Calculated properties

We ran HSE06 hybrid DFT on C substituting for O, with H added, near the a-Al$_{2}$O$_{3}$/a-In$_{3}$GaZn$_{2}$O$_{8}$ interface (0.3 Å into the amorphous Al2O3 from interface 1) (remark: one site in one model; one charge is only metastable; the glass itself may hold the carrier; the passivant doesn't stay bonded at the defect; includes a wider rearrangement of the stack; an unsure charge correction; its depth differs with its charge; this method missed its lab check) and found that its E(+5/+3) − E$_{V}$, with E$_{V}$ of amorphous In$_{3}$GaZn$_{2}$O$_{8}$ is 2.89 eV.